First-principles data

r²SCAN+rVV10 predicts that a shorted capacitor of polar (Pca21) Hf0.5Zr0.5O2 (001) between W(110) electrodes (8 cation planes thick, ordered alloy, bcc W strained to fit the film, single domain, polarization counted from cubic fluorite, with Ga in place of all the outermost cations and 1/2 O removed for each outermost cation at its top interface, polarized away from the top interface) (remark: not checked against measurements) has a mean cation–anion relative polar displacement along the plane normal in the bulk of 0.29 Å.